compound, space group, case, observed, theory, remark, result
cubic CaZn3O4 (calcium zinc oxide), P-43m, -, -, PET-OMAD-S (machine-learned potential), -, polycrystalline longitudinal elastic wave velocity v_l 5.758 km s⁻¹; transverse acoustic velocity v_T in polycrystalline form 2.415 km s⁻¹; Debye temperature derived from elastic moduli 346.5 K
trigonal Hf3TiC2Si2, P3m1, -, -, PBEsol+DMFT, -, long-time d-shell moment in the paramagnet (maximum over sites) 0.076 μB; highest instantaneous on-site magnetic moment of the d electrons 1.552 μB; mass enhancement m*/m 1.031
rhombohedral YInSe2 (yttrium indium selenide), R-3m, -, -, SOGGA, -, ΔE_f -1.24 eV per atom
monoclinic Sr2HfPtO6 (strontium hafnium platinum oxide), C2/m, (001) in-plane biaxial strain of +1.5%, -, SOGGA11-X, -, calculated band gap 5.76 eV
AgIr2CuAl4, P4mm, -, -, PBEsol, -, lowest zone-centre optic mode frequency (negative when imaginary) 56.71 1/cm; phonon-induced electrical resistivity parallel to the basal plane at 300 K 16.93 μΩ-cm; c-axis electron-phonon resistivity at 300 K 11.31 μΩ-cm; electron-phonon coupling parameter 0.301; electron mean free path at 300 K 14.84 nm
monoclinic La-Y-Ni compound La3YNi4, Cm, -, -, PBEsol, -, ΔE_f -0.32 eV per atom
tetragonal NaLiTeO4, I-4, +2.4% axial strain in the [110] direction, -, PBEsol, -, volume 16.4 Å^3/atom
CaLaTeSe, R3m, -, -, HSE06, -, calculated band gap 0.00 eV
Y2InSbO7, Ama2, -, -, PBEsol, -, lowest zone-centre optic mode frequency (negative when imaginary) 91.46 1/cm; mean electronic dielectric constant ε_∞ 4.468; n_∞ (orientational average) 2.114
tetragonal AuGaS2 (gold gallium sulfide), P4_2/m, -, -, MACE-MPA-0 (machine-learned potential), -, ΔE_f -0.44 eV per atom
orthorhombic Y-La-Al compound YLa2Al2, Cmmm, -, -, PBEsol, -, lowest zone-centre optic mode frequency (negative when imaginary) 76.24 1/cm
rock-salt zirconium monocarbide, Fm-3m, -, "Poisson's ratio = 0.196, longitudinal speed of sound = 8.24 km/s (298 K), Debye temperature = 617 K (NaCl type, 298 K, diffraction, X-ray Debye-Waller factors)", PBEsol, -, ν_H 0.210; polycrystalline longitudinal elastic wave velocity v_l 8.308 km s⁻¹; transverse acoustic velocity v_T in polycrystalline form 5.035 km s⁻¹; Debye temperature derived from elastic moduli 709.3 K
trigonal Ti5HfN6 (titanium hafnium nitride), P-3m1, -, -, PBEsol, -, volume 9.7 Å^3/atom
Au2AgZn, R-3m, -, -, PBEsol, -, bulk elastic modulus 142 GPa
triclinic ordered MgSb0.25As1.75, P1, -, -, PET-OMat-S (machine-learned potential), -, ΔE_f -0.25 eV per atom
W2CrSe4Te2, P3m1, -1.2% uniaxial strain along [0001], -, r2SCAN+rVV10, not the ground state; doubtful, elastic strain energy 0.445 meV per atom; tension-positive uniaxial stress -0.550 GPa